First-principles data

The reaction O-H* + Hf(NMe2)4 → O-Hf(NMe2)3* + HNMe2 (Hf(NMe2)4 = tetrakis(dimethylamido)hafnium) at a full inhibitor layer of pinacolborane (bound by HBpin + H* → BC6H12O2* + H2; 3.3 per nm²) on amorphous HfO2 with 6.7 OH/nm² (1.19 nm² cell) was studied in optB88-vdW//r2SCAN+rVV10 (remark: not checked against measurements; from a constrained structure, not a true saddle; one patch of a glass that a learned potential made), where its transition-state energy relative to the separated reactants equals 5.78 eV, its activation energy from the adsorbed state equals 6.72 eV and its E_TS(inhibited) − E_TS(uninhibited), each at its best site equals 7.80 eV.